DFT results

Calculations on hexagonal Dy-Ni-Zn compound DyNiZn (P-62m, No. 189) with r2SCAN yield a shortest Ni–Zn distance of 2.50 Å and a shortest Dy–Ni distance of 2.81 Å.